| Crystal | Symmetry | Method | Result |
|---|---|---|---|
| SnCr2TeO8 | #65 | HSE06 | max abs(m) in Cr atomic spheres 2.45 μB |
| CoLi6F8 | #225 | HSE06 | max abs(m) in Co atomic spheres 2.61 μB |
| IrZrBiO6 | #163 | HSE06 | max abs(m) in Ir atomic spheres 0.91 μB; max abs(m) in O atomic spheres 0.13 μB |
| VGdO3 | #2 | HSE06 | max abs(m) in Gd atomic spheres 6.83 μB; max abs(m) in V atomic spheres 1.54 μB |